First-principles data

Within PBEsol, Ni2CoTi in #123 is found to have a net magnetic moment of 0.18 μB/atom.
C10H4Bi2S2 in #14 (ε_biax = +1% in the (001) plane) was studied in SG4, where its calculated band gap equals 0.00 eV.
Within PBEsol, Au8Fe3 in #12 (using the Fe3Pd8 cell parameters) is found to have a longitudinal speed of sound in a polycrystal of 4.571 km/s, a transverse speed of sound in a polycrystal of 1.821 km/s and an elastic Debye temperature of 255.3 K.
Within PBEsol+DMFT, Co3Mn in #123 is found to have a largest lasting moment of a d shell in the paramagnet of 3.089 μB and a largest instantaneous moment of a d shell of 3.362 μB.
Pt2TaSe3Te3 in #8 (at 4 GPa) was studied in GAM (remark: doubtful: the average over energy may be far from the value at the Fermi level itself, and can even change the other way), where its density of states within about 0.2 eV of the Fermi level equals 0.505 states/eV per atom.
C2H6Cl5SeTa in Cmc21 (+2.25% shear strain between [001] and [100]) was studied in LDA (remark: doubtful: the cell may not be fully relaxed), where its hole mass (harmonic mean over directions) equals 4.195 m_e.
Within rev-vdW-DF2, WIr3 in Pm-3m is found to have a density of states within about 0.2 eV of the Fermi level of 0.725 states/eV per atom and a mean Fermi velocity of 4.523 10⁵ m/s.
Within LDA, TaK2Br6 in #225 is found to have a density of states within about 0.2 eV of the Fermi level of 0.709 states/eV per atom.